Simulation summary

MgHg2Zn3Te6 [P3m1, trigonal] (ε_biax = -1.2% in the (10-10) plane) was studied in HSE06 hybrid DFT, where its unit cell dimension c equals 21.82 Å, its theoretical density equals 6.106 g/cm^3, its mean nearest-neighbour (NN) spacing equals 2.698 Å, its shortest Hg nearest-neighbour distance equals 2.788 Å, its longest Hg–X distance (X = first-shell neighbor) equals 2.804 Å and its out-of-plane strain ε⊥ for the (10-10) orientation equals 1.063 %.
Within r2SCAN meta-GGA, Pd5Cu4 [I4/mmm, tetragonal] (ε_biax = -2% in the (100) plane) is found to have a unit cell dimension c of 3.626 Å, a theoretical density of 10.92 g/cm^3, a mean nearest-neighbour (NN) spacing of 2.601 Å, a shortest Pd nearest-neighbour distance of 2.598 Å, a longest Pd–X distance (X = first-shell neighbor) of 2.905 Å and an out-of-plane strain ε⊥ for the (100) orientation of 2.401 %.
Within r2SCAN meta-GGA, Ta2WCo9 [R3m, rhombohedral] (ε_biax = +0.5% in the (10-10) plane) is found to have a unit cell dimension c of 18.59 Å, a theoretical density of 12.85 g/cm^3, a mean nearest-neighbour (NN) spacing of 2.460 Å, a shortest Ta nearest-neighbour distance of 2.540 Å, a longest Ta–X distance (X = first-shell neighbor) of 2.603 Å and an out-of-plane strain ε⊥ for the (10-10) orientation of -0.359 %.
Sr4Sn3O10 [I4/mmm, tetragonal] (ε_biax = +0.8% in the (100) plane) was studied in r2SCAN meta-GGA, where its unit cell dimension c equals 29.07 Å, its theoretical density equals 5.957 g/cm^3, its mean nearest-neighbour (NN) spacing equals 2.184 Å, its shortest O nearest-neighbour distance equals 2.026 Å, its longest O–X distance (X = first-shell neighbor) equals 2.063 Å and its out-of-plane strain ε⊥ for the (100) orientation equals -0.426 %.
Au2CdSiS4 [I-42m, tetragonal] was studied in DFT (PBEsol) (remark: doubtful), where its unit cell dimension c equals 10.96 Å.
Within r2SCAN+rVV10, Pb2HgO2Cl2 [C2/m] (+1.2% biaxial strain in the (010) plane) (remark: doubtful: two programs disagree under rev-vdW-DF2) is found to have a unit cell dimension c of 7.922 Å, a shortest Hg nearest-neighbour distance of 2.058 Å and a longest Hg–X distance (X = first-shell neighbor) of 2.058 Å.
Within DFT (PBEsol), NaFe2Sb2 [I4/mmm, tetragonal] (uniaxially strained by +1.6% along [100]) is found to have a unit cell dimension c of 17.01 Å, a theoretical density of 6.121 g/cm^3, a mean nearest-neighbour (NN) spacing of 2.697 Å, a shortest Fe nearest-neighbour distance of 2.457 Å, a longest Fe–X distance (X = first-shell neighbor) of 2.604 Å and a mean transverse normal strain of -0.743 %.
Within r2SCAN meta-GGA, MgHf2Ni4Al [P-3m1, trigonal] (ε_biax = +0.5% in the (10-10) plane) is found to have a unit cell dimension c of 7.990 Å, a theoretical density of 9.142 g/cm^3, a mean nearest-neighbour (NN) spacing of 2.513 Å, a shortest Ni nearest-neighbour distance of 2.460 Å, a longest Ni–X distance (X = first-shell neighbor) of 2.805 Å and an out-of-plane strain ε⊥ for the (10-10) orientation of -0.490 %.
bismuth sodium titanate [P4mm, tetragonal] was studied in HSE06 hybrid DFT (remark: doubtful: two programs disagree under PBEsol), where its unit cell dimension c equals 4.550 Å.
hafnium molybdate [P-3m1, trigonal] was studied in HSE06+D3 (remark: doubtful: two programs disagree under rVV10), where its unit cell dimension c equals 6.120 Å.
Experiment gives unstrained GeO2 (α) a density of 6.239 g/cm³. Experiment gives unstrained GeO2 (α-cristobalite type, P41212) a = 4.99, c = 7.06 Å. alpha-cristobalite germania (uniaxially strained by -2% along [100]) was studied in HSE06 hybrid DFT, where its unit cell dimension c equals 7.241 Å, its theoretical density equals 3.768 g/cm^3, its mean nearest-neighbour (NN) spacing equals 1.736 Å, its shortest Ge nearest-neighbour distance equals 1.735 Å, its longest Ge–X distance (X = first-shell neighbor) equals 1.738 Å and its mean transverse normal strain equals 0.207 %.
Within r2SCAN meta-GGA, NbV4Rh5 [P4/mmm] (+1.2% uniaxial strain along [100]) is found to have a unit cell dimension c of 18.27 Å, a theoretical density of 9.653 g/cm^3, a mean nearest-neighbour (NN) spacing of 2.641 Å, a shortest Nb nearest-neighbour distance of 2.745 Å, a longest Nb–X distance (X = first-shell neighbor) of 2.825 Å and a mean transverse normal strain of -0.331 %.